DFT-r2SCAN predicts that Ni2Pt (Pm) has a states at Fermi level with spin-orbit coupling of 1.13 per eV per atom and a cohesive energy with spin-orbit coupling of 4.83 eV/atom.